Calculated properties

Calculations on an interstitial S atom in AlNi3 (Pm-3m) (lowest-energy site, S coordinated by 6 Ni, S from H2S with H2 released) with PBEsol on rescaled r²SCAN geometries (remark: not checked against measurements; run without spin, though r2SCAN would give the crystal moments) yield a solution energy (without zero-point energy) of 0.98 eV and a solution energy (with zero-point energy from r2SCAN) of 0.93 eV. Calculations on tmm adsorbed on Al/Cu-terminated η2-CuAl(001) (axes b < c < a) (tmm: trimethylenemethane) with rev-vdW-DF2 yield a shortest bond from adsorbate C to surface Al of 2.10 Å and a longest C-C bond length within the adsorbate of 1.45 Å. Calculations on a Si atom (bonded to 4 O at 1.61 to 1.62 Å; bonded to the added O; 4.7 Å into the amorphous SiO2 from the interface) at interstitial O (charge -1; spin moment 1 μB; 4.1 Å into the amorphous SiO2 from the interface) in a stack of SiO2/Si(001) interface at a compressive biaxial strain of 1.5% with PBEsol ΔSCF on HSE06 geometries (remark: atoms' shifts narrowly missed their lab check; one small model of the interface; includes a wider rearrangement of the stack; atoms move off their sites; a lower structure may be missing; the frozen core made Si's shifts 12% too large in test molecules; includes this model's interface dipole) yield a final-state (screening) part of the Si 2p shift (relative to the mean line inside the Si without the defect) of 2.26 eV. Calculations on gaseous GeH2MeCl (name: chloro(methyl)germane) with G0W0@ωB97X-D3(BJ)//ωB97X-D3(BJ) yield a binding energy of occupied level 7 (counted from the highest, with levels of like energy grouped) of 18.2 eV. With r²SCAN+rVV10, we obtain for a C atom (in CH3; bonded to 3 H, and to Pt of the surface; one of 3 alike) of the adsorbed product of the step AlMe2* → AlMe* + Me* (earlier: AlMe3 monomer dissociates at its bond to Me) on bare Pt(111) (coverage 0.94 per nm²) (remark: one Me had left the Al atom beforehand, which the equation doesn't show; the program warned about the relaxation's electronic state; the product may have lower forms) a bond length C-H of 1.09 Å, a bond length C-Pt (to the surface) of 2.04 Å and a height above the adsorbate-free surface's top heavy atom of 3.2 Å. Calculations on the reaction P(SiH3)3(g) + Cl* → P(SiH3)2* + SiH3Cl(g) (exchange with a surface group; the two bonds swap partners) at a surface Ge atom on Cl-covered Ge(111) (1.25 nm² slab cell) with HSE06-D3(BJ)//r²SCAN+rVV10 (remark: not checked against measurements; a higher saddle may lie on the way; the saddle covers only part of the step) yield an activation barrier (from the adsorbed state) of 1.76 eV, a transition-state energy (relative to the separated reactants) of 1.33 eV, a reverse barrier (from the adsorbed products) of 1.76 eV and an overall barrier (largest rise from any state to a later one, desorption included) of 1.76 eV. Calculations on Zr replacing Al complexed with Zn replacing Al in AlN (charge -1, spin 1/2, about Cs symmetry, nucleus: Al with 4 N at 1.87 to 1.88 Å, 2.95 Å from the atom with the most spin, mean of 2 alike) with r²SCAN on HSE06 geometries (remark: the isotropic part lacks core polarization) yield an isotropic ²⁷Al hyperfine coupling a of 14.1 MHz and an axial ²⁷Al hyperfine coupling b (A∥ = a + 2b) of 0.62 MHz. Calculations on the Sb vacancy in AlSb (1E20 defects/cc, defect charge +1, free-carrier scattering off) with r²SCAN + T-matrix and Boltzmann transport (remark: this method missed its lab check on dopants that give free carriers; the defect's scattering is probably a little low; a lower structure may have been missed; this charge state may not be the stable one) yield a lattice thermal conductivity at 200 K of 17.5 W/(m K), a lattice thermal conductivity at 400 K of 11.4 W/(m K) and a lattice thermal conductivity at 600 K of 8.83 W/(m K). Calculations on the reaction Ni(acac)2* → Ni(acac)* + acac* on Al/Ni-terminated NiAl(110) precovered with 1.2 acac per nm² (1.64 nm² cell, acac: acetylacetonate) with optB88-vdW//rev-vdW-DF2 (remark: the same calculation in rev-vdW-DF2 missed its lab check on clean surfaces' barriers; the barrier may be far too high, as the path may not begin at the reactant's lowest pose; the path may rise further; only an estimate, as no saddle converged) yield an activation barrier from the adsorbed reactant of 0.76 eV and an energy of the transition state relative to the gas-phase reactant of -1.66 eV. Calculations on Ti–O bond cleavage in the titanium silicate cluster model Ti(OSiH3)2(OH)–OSiH3 by aqueous H2O2 with the reagent's O–O bond left intact (3 extra explicit H2O, [etchant] = 1 M, incoming ligand coordinates to the metal first) with LC-ωPBE-D3(BJ)/SMD//B3LYP-D4 (remark: this method missed its lab check; includes the metal's uptake of water; the metal may hold too few waters; forms with a further bridge, which can be much lower, were left out) yield a Gibbs energy of the reactant complex relative to the separated reactants (25 °C) of 20.8 kJ/mol, a Gibbs energy of the first transition state relative to the separated reactants (Ti-O forms, 25 °C) of 37.9 kJ/mol, a Gibbs energy of the first intermediate relative to the separated reactants (with the bond whole and a new group other than water on the metal, 25 °C) of 29.4 kJ/mol, a Gibbs energy of the second transition state relative to the separated reactants (3 H transfers, 25 °C) of 46.7 kJ/mol, a Gibbs energy of the second intermediate relative to the separated reactants (with the bond whole and a new group other than water on the metal, 25 °C) of 5.7 kJ/mol and a Gibbs energy of the third transition state relative to the separated reactants (2 H transfers, 25 °C) of 14.4 kJ/mol. Calculations on an O atom (bonded to 3 In and 1 Ga; 2.64 Å from the defect) at an O vacancy holding two H (charge +2; as one H on metal and a hydroxyl; the missing O was bonded to 1 In and 2 Ga; nearest metals Ga at 2.0 Å, Ga at 2.1 Å, In at 2.4 Å, In at 3.0 Å and Ga at 3.7 Å) in amorphous In-Ga oxide (In:Ga = 2:1) with DFT-r2SCAN (remark: such values missed their lab check; a learned potential made the glass; the sign means little, as η is near 1) yield a quadrupole coupling C_Q of ¹⁷O of 1.76 MHz and a field-gradient asymmetry η of 0.90. Calculations on zincblende ZnO with 12.5% Sc and 6.25% charge-compensating vacancies on the cation sublattice (σ = 0, single SQS configuration, Zn39Sc6O48) with DFT (LDA) (remark: not checked against measurements) yield an energy relative to the wurtzite phase of 25.6 meV per formula unit. With r²SCAN+rVV10//rev-vdW-DF2, we obtain for the reaction RhCp(CO)2* + O* → Rh(cyclo[CCHCHCHCH])(CO)2* + OH* on Rh(211) precovered with 7.9 O per nm² (simulation cell of 1.78 nm² in the surface plane) (remark: the same calculation in rev-vdW-DF2 missed its lab check on clean surfaces' barriers; the layer rearranges into a higher form than its reference, and a lower one may exist; an adsorbate's ring lies on the surface, and has nearly left its metal; the barrier may be too high, as the path starts above the reactants' lowest state; the slab's lower magnetic state isn't used) an activation barrier from the separately adsorbed reactants of 1.75 eV. With optB88-vdW on rev-vdW-DF2 geometries, we obtain for an ordered monolayer of the thiol C8H18S (R-SH → RS* + ½ H2, R = octyl) on bare (0001) surface of θ-TaN ending in an Ta layer (3.84 molecules per square nanometre, with 2 in the computational cell) (remark: this kind of calculation missed its lab check; such changes were mostly too negative; noisy by about 0.05 eV) a change in work function on coating of -1.92 eV. Calculations on the reaction Si-N + CH3OH → Si-OCH3 + H-N of one molecule with one Si-N bond in Si28B24N54C8H10 model of amorphous SiBCN with 8 at.% hydrogen (a single typical 1.79 Å bond between the attacked Si (bound to 4 N) and the leaving N (bound to 3 Si, angles to the bond 114° and 132°)) with PBE0-D3(BJ) on r²SCAN+rVV10 geometries (remark: the same calculation in r2SCAN+rVV10 missed its lab check on reaction energies; the glass is a bond-switching model; other bonds change too; this glass's gap and easiest reactions may be those of defects; the attacked bond doesn't fully break) yield a reaction energy (from the free gas and the empty glass, negative if favourable) of 1.54 eV. Calculations on gaseous Al(NCO)2 (name: bis(isocyanato)aluminium) with binary-encounter-Bethe (BEB) theory on G0W0 levels//ωB97X-D3(BJ) (remark: not checked against measurements) yield an electron energy at the peak of the ionization cross section of 84 eV. Calculations on the homogeneous gas reaction Ti(CH3)Cl3 + CH3 → Ti(CH3)Cl2 + CH3Cl (abstraction route) with transition-state theory with Eckart tunneling on CCSD(T)//ωB97X-D3(BJ) (remark: not checked against measurements; its basis overbinds saddles with such heavy atoms, so the barrier is probably too low) yield a log10 of the rate constant in cm³ molecule⁻¹ s⁻¹ (100 °C, high-pressure limit) of -22.0, a log10 of the rate constant in cm³ molecule⁻¹ s⁻¹ (200 °C, high-pressure limit) of -19.9, a log10 of the rate constant in cm³ molecule⁻¹ s⁻¹ (300 °C, high-pressure limit) of -18.6 and a log10 of the rate constant in cm³ molecule⁻¹ s⁻¹ (400 °C, high-pressure limit) of -17.6. Calculations on the reaction H2* → 2 H* on Si-terminated CoSi2(111) precovered with 10.8 H per nm² (simulation cell of 1.12 nm² in the surface plane) with RPBE//rev-vdW-DF2 yield an activation barrier from the adsorbed reactant of 1.04 eV, a reverse activation barrier from the separately adsorbed products of 1.43 eV and an energy of the transition state relative to the gas-phase reactant of 1.06 eV. With DFT-HSE06, we obtain for I replacing S in 2H-MoS2 (remark: this method missed its lab check) a lowest stable charge of 0.00 e. Calculations on an Al vacancy near the interface of pseudomorphic Al0.25Ga0.75N on GaN(0001) (4.2 Å into the Al0.25Ga0.75N from interface 1, the Ga face, (0001), of GaN against Al0.25Ga0.75N, at a site bonded to 4 N) with DFT-r2SCAN (remark: one site in one model; the same calculation in HSE06 missed its lab check) yield an effective correlation energy U (charge -1) of 0.38 eV and an effective correlation energy U (charge -2) of 0.30 eV. Calculations on the reaction Ir(EtCp)(cod)* → Ir(cyclo[CCH2CH2CHCHCH2CH2CH])(EtCp)* + H* on Ir(100) (cod: 1,5-cyclooctadiene) with harmonic transition-state theory on RPBE//rev-vdW-DF2 (remark: the reactant is unbound in this method, so this means little) yield a log10 of the forward rate constant in s⁻¹ (200 °C) of 5.0, a log10 of the forward rate constant in s⁻¹ (300 °C) of 6.5 and a log10 of the forward rate constant in s⁻¹ (400 °C) of 7.5. Calculations on F on O's site next to F on O's site in theta-Al2O3 (C2/m) (charge -1, spin 1/2, on the O site with 3 Al at a mean 1.83 Å and the O site with 3 Al at a mean 1.79 Å, about C1 symmetry, nucleus: O with 3 Al at 1.79 to 1.84 Å, 3.36 Å from the atom with the most spin) with r²SCAN on HSE06 geometries yield a quadrupole coupling eQVzz/h of ¹⁷O of 2.59 MHz and a net spin on the atom (in its Voronoi cell) of 0.035 electrons. With PBEsol ΔSCF on r²SCAN+rVV10 geometries, we obtain for a surface W atom (bonded to 10 W, and to 2 C and Ru of the adsorbate; 0.1 Å below the adsorbate-free surface's top heavy atom; one of 2 alike) beside intact adsorbed tricarbonyl(1,3-cyclohexadiene)ruthenium on clean W(110) surface (coverage = 0.88/nm2) (remark: its lab check passed, but had no case like this; partly dissociated, with a bond stretched by over 18%) a core-level W 4f7/2 binding energy (from the Fermi level, calibrated to one measured line) of 31.20 eV and a core-level W 4f7/2 binding-energy shift (relative to the substrate's own line) of -0.19 eV. Calculations on Y/Mo co-doped tetragonal ZrO2 (P42/nmc) with 6.25% Y and 3.12% Mo on the cation sites (σ = 0, single SQS configuration, Zr29Y2MoO64) with DFT (LDA) (remark: not checked against measurements) yield a mean optical permittivity of 5.60. Calculations on Ti replacing Zr complexed with C replacing O in monoclinic ZrO2 (P2_1/c) (charge +1, spin 1/2, on the O site with 3 Zr at a mean 2.09 Å, about C1 symmetry, nucleus: Ti with 1 C at 1.97 Å and 6 O at 1.98 to 2.28 Å, part of the defect, 1.97 Å from the atom with the most spin) with PBEsol on HSE06 geometries (remark: this charge is never the stable one) yield a net spin on the atom (in its Voronoi cell) of 0.138 electrons. With r²SCAN on HSE06 geometries, we obtain for Mo replacing Ge in rutile GeO2 (P4_2/mnm) (charge 0, spin 1, about D2h symmetry, nucleus: Ge with 6 O at 1.86 to 1.92 Å, 2.92 Å from the atom with the most spin, mean of 2 alike) a quadrupole coupling eQVzz/h of ⁷³Ge of -20.7 MHz and a net spin on the atom (in its Voronoi cell) of 0.015 electrons. Calculations on an interstitial Ti atom in Al2SbAs (P-4m2) (atomically ordered alloy) with DD-RSH-CAM (remark: a lower state may be missing; this method missed its lab check on levels) yield an emission width at 300 K (electron capture at charge +2) of 0.20 eV. With harmonic transition-state theory on optB88-vdW//rev-vdW-DF2, we obtain for the reaction Ru(CH3C(CH)C(CH2)CH3)(CO)3* → Ru(CO)3* + CH3C(CH)C(CH2)CH3* on Al/Ru-terminated RuAl(110) (remark: the same calculation in rev-vdW-DF2 missed its lab check on barriers; the barrier may be far too high, as the path may not begin at the reactant's lowest pose) a log10 of the forward rate constant in s⁻¹ (200 °C) of 5.3, a log10 of the forward rate constant in s⁻¹ (300 °C) of 6.9, a log10 of the forward rate constant in s⁻¹ (400 °C) of 8.0 and a log10 of the backward rate constant in s⁻¹ (300 °C, per site at unit coverages) of 5.6. With LAK with a full core hole on r²SCAN geometries, we obtain for an O atom (neighbours Ga at 1.83 Å (which has 4 O), Ga at 1.87 Å (4 O), Zn at 2.06 Å (4 O)) in reduced-density amorphous InGaZnO4 (ρ = 4.75 g cm⁻³) (no defects, quench #5, broadening = 1 eV, energy calibrated to expt. ZnO peak) (remark: such values missed their lab check; a learned potential made the glass) an onset of the O K-edge absorption (where the cross-section reaches 0.25 Mb) of 532.13 eV, a centroid of the O K-edge absorption (over 528 to 548 eV) of 538.38 eV, a peak energy of the O K-edge absorption (1st of 2 peaks) of 535.1 eV and a peak energy of the O K-edge absorption (2nd of 2 peaks) of 540.0 eV. Calculations on Y replacing Zn in ZnMgSe2 (P-4m2) (atomically ordered alloy) with r²SCAN+rVV10 yield a Bader charge of the Y atom (defect charge +1) of 1.95 e. With HISS, we obtain for interstitial oxygen close to the interface of m-HfO2(001) with amorphous SiO2 (2.2 Å into the monoclinic HfO2 from interface 1, bonded to 2 Hf + 1 O at charge +2, bonded to 2 Hf + 1 Si at charge -2) (remark: one site in one model; shallow levels aren't counted; the defect moves or rebonds away from this site; its depth differs with its charge) a stable charge with the Fermi level at the VBM of monoclinic HfO2 of 2 e and a stable charge with the Fermi level at the CBM of monoclinic HfO2 of -2 e. Calculations on a surface O atom (bonded to 2 Zn, and to Al of the adsorbate; 0.2 Å above the adsorbate-free surface's top heavy atom) beside the adsorbed product of the step O-H* + AlMe2(OiPr) → O-AlMe(OiPr)* + CH4 on hydroxyl-covered wurtzite-type ZnO(0001) bearing 5.6 bridge-bonded OH groups per square nanometer (coverage = 0.92/nm2) with r²SCAN+rVV10 (remark: the slab has an unscreened polarization field; the product may have lower forms) yield a shortest bond length O-Zn of 1.95 Å, a longest bond length O-Zn of 2.14 Å and a bond length O-Al (to the adsorbate) of 1.74 Å.